HfMnIr<sub>2</sub> (No. 225) (transition: Curie) was studied in PBE force theorem, Monte Carlo, where its Curie temperature by the force theorem equals 222 K.
RbCr<sub>5</sub>Te<sub>4</sub>Se<sub>4</sub> (No. 12) (transition: Curie) was studied in PBE force theorem, Monte Carlo, where its Curie temperature by the force theorem equals 184 K.
Within PBE force theorem, Monte Carlo, Co<sub>7</sub>Ir (No. 225) (transition: Curie) is found to have a Curie temperature by the force theorem of 1101 K.